Simulation summary

r2SCAN+rVV10 run on Tl3GdI6 [C2] finished: I 5p orbital occupancy per atom = 5.3, normalized first moment of the occupied I 5p projected density of states about the VBM = -1.68 eV
DFT (r2SCAN) run on Ti2ReHg [P4/mmm] finished: Im ε_inter at ħω = 0.5 eV = 19, Im ε_inter at ħω = 0.75 eV = 19, Im ε_inter at ħω = 1 eV = 24, Im ε_inter at ħω = 1.25 eV = 23, Im ε_inter at ħω = 1.5 eV = 25, Im ε_inter at ħω = 2 eV = 19
DFT (r2SCAN) run on Y6P2NS3 [C2/m] finished: resistivity × MFP, worst axis = 27.5 ×10⁻¹⁶ Ω m²
DFT (r2SCAN) run on BaCd2 [Imma] finished: absorption cross section per unit volume of a small sphere in water from 400 to 700 nm = 24 μm²/μm³, absorption cross section per unit volume of a small sphere in water from 700 to 1350 nm = 6.4 μm²/μm³
r2SCAN+rVV10 run on C15H14N2O [P-1] finished: mean Bader charge on carbon atoms = 0.15 e, mean Bader charge on hydrogen atoms = 0.11 e, mean Bader charge on oxygen atoms = -1.28 e, mean Bader charge on nitrogen atoms = -1.26 e
DFT (r2SCAN) run on Rh2Pt8Sb [C2/m] finished: mean Bader charge on rhodium atoms = 0.26 e, mean Bader charge on platinum atoms = -0.20 e, mean Bader charge on antimony atoms = 1.08 e
r2SCAN+rVV10 run on C7H8ClCuN3O2 [P-1] finished: elastic stiffness C24 = 3.1 GPa, elastic stiffness C25 = 3.3 GPa, elastic stiffness C26 = 17.4 GPa, elastic stiffness C34 = -1.3 GPa, elastic stiffness C35 = 6.0 GPa, elastic stiffness C36 = 1.3 GPa
r2SCAN+rVV10 run on Rb2PuI6 [P-1] finished: mean Bader charge on rubidium atoms = 0.86 e, mean Bader charge on plutonium atoms = 1.82 e, mean Bader charge on iodine atoms = -0.59 e
r2SCAN+rVV10 run on C16H13N3 [P-1] finished: H–N nearest-neighbor distance = 1.01 Å, C–H nearest-neighbor distance = 1.08 Å, C–N nearest-neighbor distance = 1.16 Å, C–C nearest-neighbor distance = 1.38 Å
DFT (r2SCAN) run on Ca4CrN4 [Pnma] finished: electron DOS mass mde = 7.9 m_0, effective density of states in the conduction band at 300 K = 5.5e+20 cm^-3, energy separation between the two lowest conduction bands = 0.00 eV, valence-band hole effective mass = 2.1 m_0, valence-band density-of-states effective mass = 3.0 m_0, valence-band effective DOS at 300 K = 1.3e+20 cm^-3
DFT (r2SCAN) run on La4MgSn12 [Im-3m] finished: DOS(EF) (with SOC) = 0.43 per eV per atom
DFT (r2SCAN) run on CaY2ZrAs4 [P2/m] finished: Ca-site Vzz = 0.29 ×10²¹ V/m², η of the EFG at Ca = 0.47, magnitude of the Ca quadrupole coupling constant = 0.284 MHz, highest NQR transition frequency for Ca = 0.060 MHz, Zr-site Vzz = -3.18 ×10²¹ V/m², η of the EFG at Zr = 0.29